## TiPt₇ in #12, substitutional scandium impurity at the titanium site (ScTi), site fraction 1/4
HISS results
density of states within about 0.4 eV of the Fermi level: 0.566 states/eV per atom

## W₂MnB₂ in #127, substitutional iron impurity at the manganese site (FeMn), site fraction 1/6
PBEsol results
remark: not the ground state
density of states within about 0.4 eV of the Fermi level: 0.526 states/eV per atom
spin polarisation near the Fermi level: 11.27 %
net spin moment of the cell: 11.34 μB
largest spin moment on one atom: 1.749 μB